Simulation summary

Formula & Symmetry & Method & Computed E$_{gap}$ [eV] \\
\hline
BaFePoO$_{6}$ & C2 & HSE06 hybrid DFT & 1.78 \\
CuMg$_{14}$AlO$_{16}$ & P4/mmm & HSE06 hybrid DFT & 2.37 \\